[DFT-r2SCAN] NbTaP2 (P-6m2): volume = 15.9 Å³ per atom
[DFT-PBEsol] BaO₆SnTi₂ (P4/mmm): volume = 12.2 Å³ per atom